Simulation summary

When a neutral Ge monovacancy (V_Ge) (site 5 of 5) in ordered Si₀.₁₂₅Ge₀.₈₇₅ (No. 25) (32-atom host supercell, Si-rich regime) is calculated with rSCAN (remark: doubtful: it includes the strain energy of another functional's geometry), the energy of formation is 3.73 eV.
When HfSnS₂Se₂ (No. 156) is calculated with LDA, the theoretical maximum gap around the Fermi energy is 0.502 eV and the theoretical electronic gap between occupied and empty levels is 0.502 eV.
We ran PBE on the Sc₂AlN₃ (110) surface (No. 139) (film thickness 8.8 Å) and found that its theoretical electronic band gap is 0.78 eV.
We ran PBEsol on Ti₃PdSi₄ (No. 6) and found that its B_0 is 149 GPa.
When Pt₃Zn₃Sn₂ (No. 25) is calculated with PBEsol, the formation enthalpy is -0.29 eV atom⁻¹.
When a sheet of ordered Hf₀.₇₅Zr₀.₂₅S₂ is calculated with GLLB-SC (remark: doubtful), the electron band mass is 0.52 m_0.
We ran r²SCAN+D3(BJ) on ordered PtS₀.₅Se₁.₅ (No. 6) and found that its lattice constant a is 5.223 Å, its b-axis lattice constant is 3.682 Å, its lattice constant c is 6.378 Å, its calculated density is 8.925 g/cm^3, its mean nearest-neighbor separation is 2.456 Å and its ∠(a, c) of the conventional cell is 90.12 degrees.
When Ga₅AlN₆ (No. 157) is calculated with PBE, the atomic volume is 11.6 A^3/atom.
We ran r2SCAN on a neutral Ti-on-Pt antisite in B19 TiPt (Pmma) (32-atom cell) and found that its DOS within ~0.4 eV of E_F is 0.869 states/eV per atom.
When Y2Pt2BiSb (R3m) is calculated with PET-OMat-S (machine-learned potential), the formation enthalpy is -1.11 eV atom⁻¹.
We ran PBE on neutral O in an interstitial position (Oᵢ) in In₅Al₂P₇ (No. 160) (42-atom simulation cell, with respect to the elemental phases) (remark: doubtful: it includes the strain energy of another functional's geometry) and found that its energy of formation is -2.05 eV.
When the ordered Ge₀.₂₅Si₀.₇₅ (100) surface (No. 12) (film thickness: 6.3 Å, termination: H) is calculated with MACE-MPA-0 (machine-learned potential), the surface energy γ relative to the bulk crystal and gas-phase H₂ is 0.134 J/m^2.